Simulation summary

We ran DFT-PBEsol on LaAgBiSb (P4/nmm, #129) and found that its near-Fermi-level density of states (DOS, window half-width ≈ 0.2 eV) is 0.280 states/eV per atom.
We ran PBE+D3 on Sn2SiGeO8 (Pmmm, #47) ((001)-plane biaxial strain: +1%) and found that its calculated energy band gap is 0.79 eV.
When LiIn3 (Pm-3m) is calculated with PET-OMAD-S (machine-learned potential), the average volume per atom is 22.4 Å³/atom.
When MnZnPd2 (Pmmm, #47) (at the lattice parameters of MnCoPd2) is calculated with DFT-PBEsol, the magnetic moment is 1.07 μB/atom.
We ran DFT-PBEsol on Pt5AgCu3Al3 (P2/m, #10) ((100)-plane biaxial strain: -3%) and found that its unit-cell parameter a is 5.710 Å, its lattice parameter b is 3.456 Å, its c-axis lattice parameter is 8.483 Å, its ρ_calc is 13.99 g/cm3, its mean nearest-neighbor separation is 2.574 Å and its minimum first-shell distance around Ag is 2.567 Å.
We ran rev-vdW-DF2 on SnCSi2Te8 (P3m1, #156) and found that its average volume per atom is 57.1 Å³/atom.
When sodium disulfide (NaS) (P6_3/mmc, #194) is calculated with DFT-r2SCAN, the E_f is -0.35 eV atom⁻¹. As measured, NaS (P-62m) has a formation enthalpy of -201.3 kJ/mol (298 K).
When ScNbP2I2 (Pm, #6) is calculated with PBE+D3(BJ), the calculated energy band gap is 0.55 eV.
When In2PAs (P-4m2) (+2% biaxial strain in the (001) plane, other dimensions held) is calculated with DFT-PBE (remark: doubtful: so small a gap may close between the k-points), the calculated energy band gap is 0.07 eV.
When Pb2HfTiO6 (R3m, #160) is calculated with revPBE, the calculated energy band gap is 2.67 eV.
We ran MACE-MPA-0 (machine-learned potential) on Li8SrMgB4O12 (P2/m, #10) and found that its lowest q = 0 optical phonon frequency ν_opt (minus sign if imaginary) is 81.57 1/cm.
When ordered HgS0.2Te0.8 (R3m, #160) is calculated with SevenNet-l3i5 (machine-learned potential), the Voigt–Reuss–Hill shear modulus is 11.75 GPa, the polycrystalline Young's modulus (Hill) is 31.66 GPa, the stiffness matrix element C11 is 54.83 GPa, the stiffness matrix element C12 is 26.68 GPa, the stiffness matrix element C13 is 21.93 GPa and the stiffness matrix element C33 is 60.37 GPa.
We ran SCAN on Fe5Ni (Cmmm) (at 7.5 GPa) and found that its calculated energy band gap is 0.00 eV.
We ran PBE+D3(BJ) on cesium iodide (CsI) (Fm-3m, #225) and found that its CBM effective mass is 0.35 m_e. Experiment gives CsI (CsCl type, Pm-3m) an electron mass of 0.96 m_e (polaron mass).
When ordered Al0.5In0.5N (P4/mmm, #123) is calculated with DFT-PBE, the average volume per atom is 11.0 Å³/atom.
When Ta2NbMoC4 (Cm, #8) ((001)-plane biaxial strain: +2.4%) is calculated with DFT-PBE, the average volume per atom is 11.4 Å³/atom.